Crystal & Space group & Case & Functional & Remark & Result \\
\hline
CuAu-type In$_{0.5}$Ga$_{0.5}$As & - & Pt at the Ga position ($\mathrm{Pt_{Ga}}$), q = -1, mostly random alloy modeled by alternating In/Ga (001) layers & DFT-r2SCAN & such values missed their lab check, which had only other elements; one k-point can split like atoms by about 0.3 eV & initial-state E$_B$(defective) − E$_B$(pristine) for In 3d, averaged over 2 atoms 4.0 Å from the defect center -0.19 eV; initial-state E$_B$(defective) − E$_B$(pristine) for In 3d, averaged over 6 atoms 4.1 Å from the defect center -0.22 eV; initial-state E$_B$(defective) − E$_B$(pristine) for Ga 2p, averaged over 4 atoms 4.3 Å from the defect center -0.46 eV \\
bixbyite In$_2$O$_3$ & Ia-3 & Hf at the In position neighboring Mg at the In position ($\mathrm{Hf_{In}}$–$\mathrm{Mg_{In}}$), q = 0, sites: In (6 O at 2.13–2.23 Å) and In (6 O at 2.18 Å) & DFT-r2SCAN & such values missed their lab check, which had only other elements & initial-state shift in In 3d core-electron binding energy (ΔCEBE) from its perfect-crystal value, for a single atom 2.9 Å from the defect center 0.00 eV; initial-state shift in In 3d core-electron binding energy (ΔCEBE) from its perfect-crystal value, for a single atom 4.3 Å from the defect center -0.15 eV; initial-state shift in In 3d core-electron binding energy (ΔCEBE) from its perfect-crystal value, for a single atom 4.4 Å from the defect center -0.15 eV; initial-state shift in In 3d core-electron binding energy (ΔCEBE) from its perfect-crystal value, for a single atom 4.9 Å from the defect center -0.17 eV \\